Computed values

bare Au(111), surface Au atom (bonded to 9 Au, and to Ti of the adsorbate; level with the adsorbate-free surface's top heavy atom; one of 3 alike) beside the adsorbed product of the step TiCl4 → TiCl3* + Cl*, coverage 0.86 per nm² | PBEsol ΔSCF on r2SCAN+rVV10 geometries (remark: its lab check passed, but had no case like this; the real surface's full reconstruction is left out; the product may have lower forms) | Au 4f7/2 core-level binding energy (CLBE, Fermi-level reference, aligned to one measured peak) 83.79 eV | gold 4f7/2 core-electron binding energy shift (ΔCEBE) from the same level in the substrate -0.15 eV